* perovskite MnVO3 in Pnma: spin-polarised G0W0 from HSE06 (with r²SCAN+U's spin-orbit coupling added) splitting between majority- and minority-spin CBMs (HSE06-based G0W0, SOC included) 0.00 eV, HSE06+G0W0 band gap with spin-orbit coupling 1.66 eV, energy of the lowest unoccupied d state above the CBM (G0W0 on HSE06, with SOC) 0.00 eV